Simulation summary

According to BLYP, monoclinic Y2C3N6 (C2/m) has an atomic volume of 14 Å3/atom.

At the SOGGA level, monoclinic Mo2Sb3 (C2/m) shows an atomic volume of 20 Å3/atom.

At the HSE06 level, rhombohedral Hf5ZrS3 (R3) shows an atomic volume of 19 Å3/atom.

At the r2SCAN level, cubic NpP (neptunium monophosphide) (Pm-3m) shows an atomic volume of 21 Å3/atom.

According to r2SCAN+rVV10, Hf3Ni2Si4 (C2/m) has an atomic volume of 15 Å3/atom.

At the PET-OMAD-S (machine-learned potential) level, monoclinic AlIn5P2As3Sb (Pm) shows an atomic volume of 27 Å3/atom.

According to r2SCAN, CaHSBr (P63mc) has an atomic volume of 25 Å3/atom.

According to r2SCAN+D3(BJ), TiPtSe3Te (Cm) has an atomic volume of 23 Å3/atom.